- a free-standing (111) film of 5 cation layers cut from monoclinic (P21/c) HfO2, with 1 × (O replaced by 2 F) on each face per 49 Å² cell: r2SCAN+rVV10 (remark: not checked against measurements) spacing between cation layers 1 and 2 (counted from the surface, mean of both faces) 2.814 Å, spacing between cation layers 2 and 3 (counted from the surface, mean of both faces) 2.812 Å
- vacuum-separated Hf0.5Zr0.5O2 (-101) slab containing 8 cation layers and constructed from the monoclinic structure (space group P21/c), alternating Hf/Zr layers, NH substituted for O at 1 site(s) per 35 Å² cell on each side: r2SCAN+rVV10 (remark: not checked against measurements) spacing between cation layers 1 and 2 (counted from the surface, mean of both faces) 1.812 Å, spacing between cation layers 2 and 3 (counted from the surface, mean of both faces) 1.966 Å, spacing between cation layers 3 and 4 (counted from the surface, mean of both faces) 1.991 Å, spacing between cation layers 4 and 5 (counted from the surface, mean of both faces) 1.950 Å
- substrate-free ZrO2 film with a thickness of 5 cation layers, cut parallel to the (111) plane of the polar Pca21 crystal, polar axis along c, 3 HCl adsorbed on each surface per 46 Å² cell: r2SCAN+rVV10 (remark: not checked against measurements; it may have no barrier to the lower form; only metastable) spacing between cation layers 1 and 2 (counted from the polarization's positive face) 2.961 Å, spacing between cation layers 2 and 3 (counted from the polarization's positive face) 2.992 Å, spacing between cation layers 3 and 4 (counted from the polarization's positive face) 2.990 Å, spacing between cation layers 4 and 5 (counted from the polarization's positive face) 3.037 Å